Computed values

Compound	Symmetry	Case	Functional	Remark	Result
Hf₂Zn₃Ga	Pmm2	neutral vacant hafnium site (next to 2 Ga, 2 Hf and 10 Zn), 36-atom cell	r²SCAN	-	density of states within about 0.4 eV of the Fermi energy 0.421 states/eV per atom
orthorhombic TiNiSi	Pnma	neutral Si-on-Ni antisite, 24-atom cell, from the pure elements	SOGGA	doubtful: it includes the strain energy of another functional's geometry	ΔEf 0.89 eV
PdCuAg₃Au₃	C2	-	LDA	-	density of states within about 0.4 eV of the Fermi energy 0.324 states/eV per atom
InNiO₃	Pnma	-	PBEsol	-	density of states within about 0.4 eV of the Fermi energy 0.325 states/eV per atom; electron spin polarization in an energy window around EF 6.18 %; highest spin moment of any atom 0.531 Bohr magnetons
Fr₂LaAgBr₆	Fm3̄m	neutral vacant bromine site, 40-atom cell	r²SCAN	-	theoretical width of the largest electronic gap close to EF 1.347 eV; theoretical E_gap (HOMO-LUMO) 0.987 eV
HfTiSb	P4/nmm	Bi substituting for Sb, 1 in 8	PBEsol+DMFT	-	largest local d moment surviving at long times in the paramagnet 0.235 Bohr magnetons; maximum equal-time d-shell moment 1.676 Bohr magnetons
RuO₂ (ruthenium dioxide)	Pa3̄	substitutional iridium impurity at the ruthenium site, 1 in 8	vdW-DF-cx	-	density of states within about 0.4 eV of the Fermi energy 0.492 states/eV per atom
WCo(112̄0) slab	R3̄m	5.4 Å film	optB88-vdW	-	theoretical Eg 0.00 eV
ordered PdIn₀.₅Al₀.₅	-	film with its surfaces parallel to the (110) planes, about 9 Å thick	HSE06	-	theoretical Eg 0.00 eV
ZrNbO₄F	P222₁	substitutional nitrogen impurity at the oxygen site (next to 1 Nb), 1 in 16	HSE06	doubtful: it includes the strain energy of another functional's geometry	substitutional energy 5.37 eV
Hg5ZnTe6	P3m1	In substituting for Hg (site 3 of 5), 1 in 15	LDA	doubtful: it includes the strain energy of another functional's geometry	substitutional energy 0.13 eV
Nb₃Ru₅B₂	P4/mbm	neutral vacant boron site, 40-atom cell, from the pure elements	PBEsol	-	ΔEf 1.88 eV